Formula & Space group & Case & Functional & Remark & Result & lab value \\
\hline
NiVO4 & P2/c, monoclinic & -2.25% uniaxial deformation along [010], cell otherwise fixed & HSE & - & highest spin moment of any atom 0.901 μB & - \\
Sr2OsRhO6 & R-3 & - & r²SCAN & - & highest spin moment of any atom 1.924 μB & - \\
Na2ScCrSe4 & P2/m, monoclinic & uud spin arrangement & GGA-PBEsol & - & highest spin moment of any atom 2.905 μB; E − E(FM start) 8.722 meV per Cr atom & - \\
ErCuO3 & R-3c, rhombohedral & - & r2SCAN+SOC & not the ground state; doubtful & highest spin moment of any atom 2.854 μB; largest single-atom μ_orb (magnitude) 0.955 μB & - \\
VCuO2 & P63/mmc & - & HSE & doubtful: the run may have ended in a false, metastable or unconverged electronic or spin state & highest spin moment of any atom 0.059 μB & - \\
Cd2NiC10N4O8H14Cl4 & P-1, triclinic & - & r2SCAN+rVV10 & - & highest spin moment of any atom 1.681 μB & - \\
C6H8Cl6Cu2N4 & P-1 & - & r2SCAN+D3(BJ) & not the ground state & highest spin moment of any atom 0.579 μB & - \\
HoCo3B2 & P6/mmm & - & GGA-PBEsol & - & highest spin moment of any atom 3.744 μB & HoCo3B2 (phase not stated): ordered moment = 5.08 μB (for Ho, 4.5 K, neutron diffraction) \\